Computed values

Sc3Zr3Ru3CuPt2 [Imm2]
functional: DFT-PBEsol
mean Cu–neighbor distance (8 nearest neighbors): 2.775 Å

Ba8Cu3Au [C2/m]
functional: DFT-r2SCAN
mean Cu–neighbor distance (8 nearest neighbors): 3.392 Å
mean Au–neighbor distance (8 nearest neighbors): 3.401 Å